{"formula": "α-cristobalite SiO2(101) with 4.9 Q³ silanols/nm²", "case": "Hf atom (in C2H3Cl2HfO2; bonded to 2 O and 2 Cl, and to 2 O of the surface) of the adsorbed product of the step O-HfCl3* + AcOH → O-HfCl2(OAc)* + HCl (earlier: HfCl4 binds at O-H and loses Cl as HCl), adsorbed at a surface density of 0.61 × 10¹⁴ per cm²", "xc": "HSE06 ΔSCF on r2SCAN+rVV10 geometries", "remark": "its lab check passed, but had no case like this; its calibration, in a metal, may not carry over; the product may have lower forms; less sure for a transition metal in a compound", "Hf 4f7/2 BE (vs. E_vac of the adsorbate-free surface, one-point calibration to experiment) [eV]": 23.28}
{"formula": "Sn on B's site beside O on N's site in free-standing monolayer h-BN", "xc": "dielectric-dependent range-separated hybrid r2SCAN", "remark": "such values missed their lab check", "(0/+) defect level above the top of the valence band [eV]": 0.71, "absolute (+1/0) transition level (vacuum level = 0) [eV]": -7.14, "(-/0) defect level above the top of the valence band [eV]": 6.37, "absolute (0/-1) transition level (vacuum level = 0) [eV]": -1.48}
{"formula": "acac* → CH3CCHC(CH3)O* + O* reaction on aluminum/ruthenium-terminated RuAl(110)", "case": "acac: acetylacetonate", "xc": "rev-vdW-DF2", "transition-state C–O bond length for the bond being broken [Å]": 1.94, "modulus of the imaginary harmonic frequency of the transition structure on a rigid slab [cm⁻¹]": 327, "net Bader charge of the adsorbate at the transition state [e]": -2.15, "ZPE(TS) − ZPE(reactant state) [eV]": -0.07}
{"formula": "reaction of Pt(CH3)2(CO)2 with HCOOH to form Pt(HCOO)(CH3)(CO)2 and CH4 in the gas phase", "xc": "ωB97X-D3(BJ)", "reacting Pt-C bond length in reactant 1 [Å]": 2.09, "Mayer's bond order for the reacting platinum-carbon bond in the first-listed reactant": 0.88, "q(Pt) (Hirshfeld, reactant 1) [e]": 0.27, "H–O bond length (reacting bond, second reactant) [Å]": 0.97, "Mayer bond order of the reacting H-O bond in the second reactant": 0.95}